Computed values

- clean anatase TiO2(101), surface Ti atom (bonded to 5 O, and to F of the adsorbate; 0.8 Å below the adsorbate-free surface's top heavy atom) beside intact adsorbed hexafluoroacetylacetone (enol), surface coverage 0.86 nm⁻²: r2SCAN+rVV10 (remark: at best metastable, as a reacted form is lower) shortest bond length Ti-O 1.79 Å, longest bond length Ti-O 2.07 Å, bond length Ti-F (to the adsorbate) 2.49 Å
- amorphous In-Ga-O with In:Ga = 2:1, O atom (bonded to 1 In and 2 Ga at 1.86 to 2.01 Å), quenched structure 6, no defects: r2SCAN (remark: such values missed their lab check; a learned potential made the glass) quadrupole coupling C_Q of ¹⁷O 4.51 MHz, field-gradient asymmetry η 0.02